First-principles data

Q: What does DFT (PBEsol) give for zinc-blende magnesium telluride?
A: The frequency of the highest optical mode at Γ in the computed cell is 279.9 cm^-1.

Q: What does r2SCAN+D3(BJ) give for Cu2C4N2H4IBr [P1]?
A: The frequency of the highest optical mode at Γ in the computed cell is 3184 cm^-1 and the E_mix (ref. CuC2NH2Br and CuC2NH2I, both P-1) is 3.087 meV/atom.

Task: estimate the r2SCAN meta-GGA result for Ca2TaO3 [C2/m] (on the lattice of Ca2VO3).
Answer: frequency of the highest optical mode at Γ in the computed cell 482.8 cm^-1

Task: estimate the MACE-MPA-0 (machine-learned potential) result for antiperovskite OSnSr3 [#221].
Answer: frequency of the highest optical mode at Γ in the computed cell 287.3 cm^-1

Q: What does r2SCAN+D3(BJ) give for Ta5NbS4 [Cmmm]?
A: The frequency of the highest optical mode at Γ in the computed cell is 324.3 cm^-1 and the E_mix (ref. Nb3S2 and Ta3S2, both I4/mmm) is 7.827 meV/atom.

Q: What does Tersoff (force field) give for germanium (Ge) [#63]?
A: The frequency of the highest optical mode at Γ in the computed cell is 329.9 cm^-1.

Q: What does r2SCAN meta-GGA give for N3PSc4 [#221]?
A: The frequency of the highest optical mode at Γ in the computed cell is 540.2 cm^-1.

Q: What does rVV10 give for GeO4Sn3 [#1]?
A: The frequency of the highest optical mode at Γ in the computed cell is 517.4 cm^-1 and the E_mix (ref. GeO and SnO, both Pca21) is -5.032 meV/atom.

Task: estimate the r2SCAN meta-GGA result for KO2PdRb [#12].
Answer: frequency of the highest optical mode at Γ in the computed cell 523.7 cm^-1 and E_mix (ref. Rb2PdO2 and K2PdO2, both Immm) 6.050 meV/atom

Q: What does MACE-MPA-0 (machine-learned potential) give for LuN2O4Ti2Y [#5]?
A: The frequency of the highest optical mode at Γ in the computed cell is 789.8 cm^-1.

Q: What does r2SCAN meta-GGA give for Ag2AsLiSe2Te2 [#5]?
A: The frequency of the highest optical mode at Γ in the computed cell is 386.5 cm^-1 and the E_mix (ref. Ag2LiAsSe4 and Ag2LiAsTe4, both I-4) is 8.700 meV/atom.

Task: estimate the HSE06 hybrid DFT result for AuCoS2 [R-3m].
Answer: frequency of the highest optical mode at Γ in the computed cell 459.3 cm^-1